DFT results

tetragonal Au₅GaBi [P4/mmm]
functional: DFT (r2SCAN)
atomic volume: 20 Å3/atom